Simulation summary

| formula | case | method | remark | saddle-point energy with respect to the gaseous reactant [eV] |
|---|---|---|---|---|
| splitting of an acac ligand from adsorbed Ru(acac)3, giving adsorbed Ru(acac)2 and co-adsorbed acac, on the ruthenium (0001) surface precovered with 5.0 CH3 per square nanometre | 1.59 nm² cell, acac: acetylacetonate | RPBE//rev-vdW-DF2 | the barrier may be too high, as the path starts above the reactants' lowest state; a lower path may have been missed | 5.09 |
| the reaction Rh(acac)3* → Rh(CH3C(O)CHC(CH2)O)(acac)2* + H* on Rh(211) precovered with 1.1 acac per nm² | 1.78 nm² cell, acac: acetylacetonate | rev-vdW-DF2 | this method missed its lab check on clean surfaces' barriers; the barrier may be too high, as the path starts above the reactants' lowest state; any barrier to entering the layer is left out | -1.96 |
| the reaction HCl* → Cl* + H* on Mo(321) precovered with 7.2 Cl per nm² | 1.11 nm² cell | rev-vdW-DF2 | this method missed its lab check on clean surfaces' barriers; the saddle has no imaginary mode on a rigid slab; any barrier to entering the layer is left out; the saddle is mainly another motion than the bond's breaking; the top lies below the separated reactants or products | -0.23 |
| elementary step RuCl2(CO)3* → RuCl2(CO)2* + CO* over the Al termination of RuAl(100) in the presence of preadsorbed hydrogen (13.0 atoms/nm²) | slab cell with a surface area of 1.07 nm² | r2SCAN+rVV10//rev-vdW-DF2 | the same calculation in rev-vdW-DF2 missed its lab check on clean surfaces' barriers; the barrier may be too high, as the path starts above the reactants' lowest state; the layer rearranges into a higher form than its reference, and a lower one may exist; any barrier to entering the layer is left out | -4.46 |